At the DFT (r2SCAN) level, hexagonal Mn4PbSb3 in #187 shows a mass density of 7.46 g/cm3, an energy relative to competing phases of 39 meV per atom, a cohesive energy (E_coh) of 3.06 eV/atom and an electronic DOS g(EF) of 0.37 per eV per atom. According to DFT (r2SCAN), hexagonal NaNbTe2 in #194 has a formation energy of -0.76 eV/atom.